Simulation summary

formula, system, method, remark, "energy change from the stoichiometric interface (relative to N2 at 0 K, uncorrected) [eV per N added]"
short-circuited W(110)/wurtzite Al0.67Sc0.33N(0001)/W(110) capacitor, "8 cation planes thick, ordered alloy with zigzag chains of the rarer cation, bcc W strained to fit the film, abrupt single-domain model, with 1 N added for each outermost cation at its top interface, polarized toward the top interface", r2SCAN+rVV10, not checked against measurements; includes any change in the interface's reconstruction, -1.95
(0001)-oriented wurtzite AlN between short-circuited titanium-terminated TiN(111) electrodes, "8 cation planes thick, rock-salt TiN strained to fit the film, abrupt single-domain model, with 1 N added for each outermost cation at its top interface, polarized away from the top interface", LDA on r2SCAN+rVV10 geometries, not checked against measurements; an electrode reconstructed; includes any change in the interface's reconstruction, -0.45
Pt(111)/Pca2_1-Hf0.5Zr0.5O2(111)/Pt(111) junction in short circuit, "6 cation planes thick, ordered alloy, fcc Pt strained to fit the film, abrupt single-domain model, polarization counted from cubic fluorite, with 1/2 N added for each outermost cation at its top interface, polarized toward the top interface", r2SCAN+rVV10, not checked against measurements; an electrode reconstructed; an electrode reconstructed in the reference capacitor; includes any change in the interface's reconstruction, 0.89
a shorted capacitor of polar (Pca21) Hf0.5Zr0.5O2 (001) between Ta-ended TaN(111) electrodes, "8 cation planes thick, ordered alloy, rock-salt TaN strained to fit the film, abrupt single-domain model, polarization counted from cubic fluorite, with 1/2 N added for each outermost cation at its top interface, polarized away from the top interface", PBEsol on r2SCAN+rVV10 geometries, not checked against measurements; an electrode reconstructed; an electrode reconstructed in the reference capacitor; includes any change in the interface's reconstruction, -3.91